Crystal, Symmetry, System, Functional, Result
MgCoF6, R-3, evaluated at temperature T = 600 K, r2SCAN+U, phonon thermal conductivity along the a axis 3.7 W m⁻¹ K⁻¹; lattice thermal conductivity κl in the b direction 3.7 W m⁻¹ K⁻¹; κph ∥ c 4.9 W m⁻¹ K⁻¹
V2O5, C2/m, at 600 K, r2SCAN+rVV10, cubic anharmonic force as a percentage of the harmonic force at classical thermal displacements 22; four-phonon share of heat-carrying phonon scattering in per cent 19; coherence contribution to lattice thermal conductivity in percent 14